| Formula | Space group | Method | Remark | Mean electron mass [electron masses] |
|---|---|---|---|---|
| Sr2H4Se3S | Cm | rVV10 | doubtful | 0.31 |
| Ca2MgSe3 | P-3m1 | HLE17 | - | 0.56 |
| Cd2Zn3S2Se3 | R3m | r2SCAN+D4 | - | 0.14 |
| CdBe4Te5 | I-4m2, No. 119 | PBEsol | - | 0.38 |